Calculated properties

Task: estimate the PBEsol result for InAl4SbAs4 (R3m).
Answer: volume 25.1 A^3/atom

Task: estimate the CHGNet 0.3.0+D3(BJ) (machine-learned potential) result for 4H-SnS$_2$.
Answer: volume 22.5 A^3/atom

Q: What does OFR2 give for YPd (Cmcm) (-1.2% uniaxial strain along [010])?
A: The volume is 21.7 A^3/atom.

Task: estimate the PBEsol result for ordered MgSn$_{0.5}$Si$_{0.5}$N$_2$ (I$\bar{4}$2m) (at 4 GPa).
Answer: volume 11.8 A^3/atom

Q: What does r2SCAN+D3(BJ) give for Zr3S4Se2 (C2/m)?
A: The volume is 23.8 A^3/atom.

Task: estimate the PBEsol+D3(BJ) result for In$_2$AlP$_2$Sb (P3m1).
Answer: volume 25.5 A^3/atom

Q: What does SevenNet-0 (machine-learned potential) give for SrAuGe3 (I4mm)?
A: The volume is 22.5 A^3/atom.

Q: What does PBEsol give for ordered Ga$_{0.75}$Al$_{0.25}$As$_{0.25}$Sb$_{0.75}$ (P3m1) (-2% uniaxial strain along [11-20])?
A: The volume is 26.9 A^3/atom.

Q: What does LDA give for CsLiWO$_4$ (I$\bar{4}$)?
A: The volume is 18.3 A^3/atom.

Q: What does PET-OMAD-S (machine-learned potential) give for Li$_3$Ag (Cmmm)?
A: The volume is 16.3 A^3/atom.

Task: estimate the MACE-MPA-0 (machine-learned potential) result for HgIn$_4$P$_4$Se (R3m).
Answer: volume 27.4 A^3/atom

Q: What does rev-vdW-DF2 give for ordered Rb$_{0.25}$K$_{0.5}$Na$_{0.25}$Cl (P2/m)?
A: The volume is 30.5 A^3/atom.